Simulation summary

| compound | space group | case | functional | ionisation energy [eV] | measured |
|---|---|---|---|---|---|
| rock-salt AgCl | Fm-3m | (100) surface | r2SCAN | 5.70 | AgCl (Fm-3m): ionisation energy 6 eV (photoemission threshold) |
| nickel nitrate (011) | No. 14 | - | r2SCAN+U+rVV10 | 6.63 | - |
| magnesium titanate (111) | No. 73 | - | r2SCAN | 6.91 | - |
| Ge₂SiO₆ (110) | No. 136 | - | r2SCAN | 8.25 | - |
| yttrium nitride (0001) | No. 194 | - | r2SCAN | 3.58 | - |
| Ag₂CdSn₃Se₂S₆ (011̄2) | No. 166 | - | r2SCAN+rVV10 | 5.51 | - |
| Y₂CSe (101̄0) | No. 194 | - | r2SCAN | 4.20 | - |
| Cd₃GeTe₄ (102) | No. 121 | - | r2SCAN+rVV10 | 5.03 | - |
| Ag2MgSn3Se2S6 | R-3m | (0001) surface | r2SCAN | 5.04 | - |
| ZrOSe (001) | No. 129 | - | r2SCAN | 6.50 | - |
| La₂AlIrO₆ (112̄) | No. 14 | - | r2SCAN | 4.80 | - |
| Sr3SiO | Pnma | (100) surface | r2SCAN+rVV10 | 1.92 | - |